compound  space group  case  method  remark  result
Si-doped m-HfO2 (P21/c), 6.25 cat% Si  -  clamped to the polar phase's (001) plane at +1% biaxial strain, in its own lowest orientation, one quasi-random Hf30Si2O64 cell  HSE06 on r2SCAN+rVV10 geometries  not checked against measurements  calculated energy gap (counting any defect levels) 5.9 eV
a-Ga-Zn-O (cation ratio Ga:Zn = 1:5)  -  Zn atom (bonded to 4 O at 1.96 to 2.10 Å), defect-free, quenched sample 1  r2SCAN with semicore states  such values missed their lab check; a learned potential made the glass  ⁶⁷Zn NQCC (C_Q) 27.9 MHz
Ti2CN  I41/amd  Si on N's site, an ordered alloy  RPBE on r2SCAN geometries  not checked against measurements  E_sol(Si) vs. bulk Si and N2 5.32 eV
amorphous Si2N2O with surface coverages of 1.7 nm⁻² for NH2, 3.4 nm⁻² for OH and 3.4 nm⁻² for NH  -  reaction O-H* + GeH4 → O-GeH3* + H2, 1.18 nm² cell  r2SCAN+rVV10  its edge-sharing tetrahedra may be unusually reactive; one patch of a glass that a learned potential made; the slab has a lower form  r(Ge–O) for the bond formed, product structure 1.79 angstrom
wurtzite AlN alloyed with Lu at 8.33% of the cation sites  -  (0001) film at 0% biaxial strain, one quasi-random Al44Lu4N48 cell, lowest unconstrained path found for polarization reversal in 48 formula units  HSE06 on r2SCAN+rVV10 geometries  not checked against measurements  activation barrier for ferroelectric switching 74.3 meV per formula unit
trinickel silicide (Ni3Si)  Pm-3m  (001) top surface, current in that plane and perpendicular to [100], single crystal with fully diffuse surfaces  r2SCAN + a Boltzmann size-effect model  not checked against measurements; its bulk resistivity comes from a calculation that missed its lab check  electrical resistivity as a 5 nm thin film at 295 K 52.0 μΩ·cm; electrical resistivity as a 10 nm thin film at 295 K 44.4 μΩ·cm; electrical resistivity as a 20 nm thin film at 295 K 40.0 μΩ·cm
the reaction CH3N* → CH2N* + H* on Si-terminated IrSi(011) (axes b < a < c)  -  -  r2SCAN+rVV10//rev-vdW-DF2  not checked against measurements  reaction energy E_rxn, non-interacting separate adsorbates -0.12 eV
C3≡Si• dangling bond near the SiO2/4H-SiC polar-face interfaces, model 2  -  0.8 Å into the 4H-SiC from interface 1, the Si face, (0001), of 4H-SiC against SiO2  DFT-r2SCAN  one site in one model; the same calculation in HSE06 failed its lab check  effective Hubbard correlation energy U of the defect at charge 0 1.25 eV
ScF2 + F channel of gas-phase ScF3 dissociation  -  -  r2SCAN-D4//ωB97X-D3(BJ)  not checked against measurements  bond cleavage energy at 0 K 6.78 eV
surface-fluorinated β-Ga2O3(010), 11.6 F nm⁻²  -  ligand transfer F* + SiCl4 → Cl* + SiFCl3, which hands Cl to a top Ga atom (originally bonded to 3 F and 2 O), 1.37 nm² cell  ωB97M-V//r2SCAN+rVV10  not checked against measurements; the ligand ends on another atom; the surface is metastable, as it has a lower form  net reaction energy including product desorption, relative to the separated reactants -0.89 eV
amorphous Si3N4 slab terminated by NH2 (4.3 nm⁻²) and NH (4.3 nm⁻²)  -  F atom (in F3Si; bonded to Si; one of 3 alike) of reacted SiF4 (split into F3Si (on N) and F (on Si)), coverage 0.86 per nm²  PBEsol ΔSCF on r2SCAN+rVV10 geometries  its lab check passed, but had no case like this; one small patch, and a learned potential made the glass; the surface is metastable, as it has a lower form; other products may be lower  F 1s BE (vs. E_vac of the adsorbate-free surface, one-point calibration to experiment) 691.12 eV
amorphous SiO2 surface with an OH density of 4.1 nm⁻²  -  reaction O-H* + Hf(OiPr)4 → O-Hf(OiPr)3* + iPrOH (Hf(OiPr)4 = tetraisopropoxohafnium) at a full inhibitor layer of acetic acid (bound by AcOH + OH* → C2H3O2* + H2O; 3.4 per nm²), 1.45 nm² cell  r2SCAN+rVV10  not checked against measurements; from a constrained structure, not a true saddle; one patch of a glass that a learned potential made; the slab has a lower form; the true top may be higher  transition-state level, with the zero of energy at the separated reactants -0.74 eV; activation energy from the adsorbed state 0.92 eV; change in transition-state energy on inhibition, inhibited minus uninhibited, most favourable site on each surface 0.58 eV
bare RuAl(110) surface  -  surface Ru atom (bonded to 6 Al and 4 Ru, and to Ta and Cl of the adsorbate; 0.1 Å above the adsorbate-free surface's top heavy atom; one of 2 alike) beside reacted TaCl5 (split into Cl4Ta (on Al and Ru) and Cl (on Al and Ru)), coverage 1.00 per nm²  RPBE ΔSCF on r2SCAN+rVV10 geometries  its lab check passed, but had no case like this; other products may be lower  ruthenium 3d5/2 core-electron binding energy shift (ΔCEBE) from the same level in the substrate 0.50 eV
reaction Mo(N(CH3)2)4* + O* → Mo(CH3NCH2)(N(CH3)2)3* + OH* on Mo(111)  -  -  rev-vdW-DF2  this method missed its lab check  activation energy relative to the separately adsorbed reactants 0.73 eV
gallium monophosphide (GaP)  F-43m  substitutional Mg on the Ga site at the (111) intrinsic stacking fault, charge -1, relative to its site in the bulk on the polar fault's lower-energy side  PBEsol on rescaled r2SCAN geometries (VASP)  not checked against measurements; uncertain by about 0.005 eV from the potential step across the fault  E_seg (hexagonal stacking, 0.4 Å from the fault midplane toward the cation face) -0.045 eV; site energy E_site in hexagonal (ABA) stacking at a distance of 2.8 Å from the central plane of the fault in the anion-face direction -0.022 eV
a-In2O3  -  H atom (neighbours In at 1.82 Å (which has 4 O), In at 1.86 Å (5 O); nearest O at 2.43 and 2.60 Å) at interstitial H (charge -1; as H on metal; nearest metals In at 1.8 Å, In at 1.9 Å, In at 3.2 Å, In at 3.3 Å and In at 3.4 Å)  DFT-r2SCAN  such values missed their lab check, which had only other elements; a learned potential made the glass; usually not the lowest form at this charge; includes a lasting rearrangement of the glass  quadrupolar coupling C_Q(²H) 0.084 MHz; asymmetry η_Q of the quadrupole coupling tensor 0.09
La3InC  Pm-3m  r2SCAN structure  r2SCAN + SOC + Boltzmann transport with a constant relaxation time  the same calculation in r2SCAN missed its lab check on Hall coefficients for a constant mean free path  low-field ordinary Hall constant at 295 K (positive if hole-like) 17.4 ×10⁻¹⁰ m³/C
scission of surface-bound CCHCHCCO into surface-bound CCHCHC and CO on Rh(211)  -  -  harmonic transition-state theory on r2SCAN+rVV10//rev-vdW-DF2  the same calculation in rev-vdW-DF2 missed its lab check on barriers; the slab's lower magnetic state isn't used  decadic logarithm of the forward rate coefficient in s⁻¹ at 200 °C 8.6; decadic logarithm of the forward rate coefficient in s⁻¹ at 300 °C 9.4; decadic logarithm of the forward rate coefficient in s⁻¹ at 400 °C 10.0; log10 of the reverse reaction rate per site in s⁻¹ at unit coverages and 300 °C -1.2
the reaction Ta(NH)Cl* → TaNCl* + H* on N-terminated ε-TaN(10-11)  -  -  RPBE//rev-vdW-DF2  this method puts whole depositions too far uphill  reaction energy E_rxn, non-interacting separate adsorbates -0.52 eV
reaction As(NH2)3(g) + e⁻ → As(NH2)2(g) + NH2⁻(g)  -  -  CCSD(T)//ωB97X-D3(BJ)  not checked against measurements  thermodynamic threshold energy at 0 K 2.31 eV
low-density amorphous InGaZnO4 (5.24 g/cm³)  -  O atom (bonded to 3 In; 2.74 Å from the defect) at interstitial H (charge -1; as H on metal; nearest metals In at 1.8 Å, In at 1.9 Å, Zn at 2.8 Å, Zn at 3.0 Å and Zn at 3.3 Å)  DFT-r2SCAN  not checked against measurements; a learned potential made the glass; usually not the lowest form at this charge; includes a lasting rearrangement of the glass; without the cell's charged background, about 0.2 eV higher per unit of positive charge; with the core hole its sign may differ  initial-state ΔBE(O 1s) vs. the O mean in the defect-free film -0.22 eV; defect-induced initial-state shift in the O 1s binding energy of the same atom 0.25 eV
GaMe3 adsorbed on Si(111), with one H on each top Si atom  -  coverage 0.87 per nm², intact  rev-vdW-DF2//r2SCAN+rVV10  not checked against measurements  E_ad (negative values indicate attraction to the surface) -0.38 eV
As on Ga's site with added H near the interface of Al2O3 on As-terminated In0.5Ga0.5As(001)  -  8.3 Å into the In0.5Ga0.5As from interface 1, the upper As-terminated (001) face of In0.5Ga0.5As against Al2O3  DFT-r2SCAN  one site in one model; one charge is only metastable; the same calculation in HSE06 missed its lab check  0/-1 CTL relative to the In0.5Ga0.5As VBM 0.40 eV
ordered Hf0.5Zr0.5O2  Pc  defect pair of O-site N and Hf-site Ta, polar orthorhombic phase, Hf and Zr in alternate (001) planes, charge 0, at a 4-fold site of O, C1 symmetry, local vibrational mode: the only one  RPBE at r2SCAN's lattice  its lab check passed, but had no case like this; may lie within the host's longitudinal optical band  ω_harm 783 cm-1
gallium mononitride (GaN)  P6_3mc  glide on (10-10) with slip vector 1/3[-12-10], between atomic planes 1.82 Å apart, under 2% tensile biaxial strain in the plane  PBEsol on r2SCAN geometries  not checked against measurements  γ_us (normal and lateral relaxation) 2461 mJ/m²
unsupported 8-cation-layer (100) slab cleaved from ferroelectric o-ZrO2 (Pca21)  -  polar axis c, with 2 × (O replaced by 2 F) on each face per 26 Å² cell  r2SCAN+rVV10  the same calculation in HSE06 missed its lab check; the k-mesh can miss a band edge  ionization energy (IE) from the bulk VBM to the mean vacuum level of the two faces 9.38 eV
interstitial Ru in organosilicate glass (SiCOH) with CH2 making up a quarter of the inter-silicon bridges  -  charge -1, Fermi level at mid-gap, mean over cells' lowest sites  r2SCAN+rVV10 on r2SCAN geometries  not checked against measurements; the glass is a bond-switching model  solution energy referenced to bulk Ru 5.54 eV; insertion energy relative to an isolated Ru atom -1.13 eV
gas-phase electron-impact dissociative ionization e + SiF3(SH) → SiF2(SH)⁺ + F + 2e  -  -  B2GP-PLYP-D3(BJ)//ωB97X-D3(BJ)  not checked against measurements  thermodynamic threshold energy at 0 K 14.67 eV
gaseous Ta(OH)4  -  name: tetrahydroxotantalum  B2GP-PLYP-D3(BJ)//ωB97X-D3(BJ)  not checked against measurements  first vertical ionization energy 6.76 eV; IE_ad 5.09 eV; electron affinity (adiabatic) 0.75 eV; E(neutral) − E(anion) at the anion's equilibrium geometry 1.35 eV
Ge(100)-(2×1), with one H on each dimer atom  -  band of the symmetric C-H stretch of CH3 bonded to N (mixed with the C-H stretch of CH2 bonded to C and N; the higher in wavenumber of 2 such; one mode per cell) at the reacting site after the step Ge-H* + Hf(NEtMe)4 → Ge-Hf(NEtMe)3* + HNEtMe, 1.3 nm² cell  DFT-PBEsol  not checked against measurements; the product may have lower forms  infrared band strength per cell for out-of-plane polarisation 0.1 km/mol
Si2CN4  Aea2  Na on C's site  DD-RSH-CAM  this charge state isn't settled  nearest-neighbour Na–N distance, charge state +3 2.46 angstrom; off-centre displacement of the Na atom at charge +3 2.82 angstrom; nearest-neighbour Na–N distance, charge state +2 2.51 angstrom; off-centre displacement of the Na atom at charge +2 2.17 angstrom; nearest-neighbour Na–N distance, charge state +1 2.37 angstrom; off-centre displacement of the Na atom at charge +1 2.35 angstrom
adsorbed Si2Cl6 on a fluorinated wz-ZnO (10-10) surface carrying 11.9 F atoms per nm²  -  coverage 0.75 per nm², reacted: split into Si2Cl4 (on F and O) and 2 × Cl (on Zn), 2 Si-Cl bonds opened  HSE06-D3//r2SCAN+rVV10  not checked against measurements; the surface is metastable, as it has a lower form; other products may be lower  reactive adsorption energy relative to the gas-phase molecule (negative = exothermic) -1.98 eV